First-principles data

formula; space group; method; result
tetragonal ordered CoGa₀.₂Al₀.₈; #123; GGA-PBEsol; bulk modulus 196 GPa
tetragonal ordered W₀.₅Mo₀.₅Pt; #123; SevenNet-l3i5 (machine-learned potential); lowest optical phonon at the zone centre (negative if imaginary) 75.58 cm⁻¹